cubic indium mononitride(110) surface, 5.4 Å film / DFT-HSE06 / ionization energy: 5.81 eV
zinc monoxide (ZnO) (space group F-43m), (110) facet, 6.5 Å film / DFT-PBE / ionization energy: 6.00 eV; vs experiment: ZnO (P63mc): ionisation energy 7.3 eV (n-type, depends on adsorbed gases)
Bi4AsTe4Cl (space group C2/m), free-standing 2D crystal, 2 layers / PBE+D3 / ionization energy: 4.68 eV
Pb2SSe(110) surface (space group P4mm), 15.3 Å film / DFT-PBE / ionization energy: 4.50 eV
Li3Zn2SbO6(010) surface (space group C2/m), 9.2 Å film / PBE0@PBE / ionization energy: 7.53 eV
CsScF4(100) surface (space group I-4m2), 12.2 Å film / DFT-PBE / ionization energy: 7.74 eV
GaAlO3(11-20) surface (space group R3m), 6.2 Å film / DFT-PBEsol / ionization energy: 6.84 eV
HfZrS4 (space group P2/m), free-standing 2D crystal, 3 layers / PBE0+D3(BJ) / ionization energy: 7.31 eV